Computed values

ThZr6Ni7In3PbBi3 (R3), temperature: 300
functional: r2SCAN+rVV10
κL,c(300 K) from DFT (r2SCAN) + phonon BTE: 5.72 W m⁻¹ K⁻¹

Pb2GeTa4O13 (P1)
functional: r2SCAN meta-GGA
density: 7.96 g/cc
decomposition energy (negative if stable): 17 meV/atom
atomisation energy per atom: 6.49 eV per atom